DFT results

Within r2SCAN, Os7Lu4Ge6 (space group Im-3m, no. 229) is found to have a mean Lu Bader volume of 12.8 Å^3, a mean Os Bader volume of 19.3 Å^3 and a mean Ge Bader volume of 15.8 Å^3.
Within r2SCAN, ZnPtY (space group P-62m, no. 189) is found to have a mean Y Bader volume of 14.9 Å^3, a mean Pt Bader volume of 27.4 Å^3 and a mean Zn Bader volume of 16.2 Å^3.